Calculated properties

As2Se3, substitutional I on the Se site (site 1 of 3) in a sheet, doped with 16.7% iodine by HSEsol (remark: doubtful) → E_vac − E_CBM 4.28 eV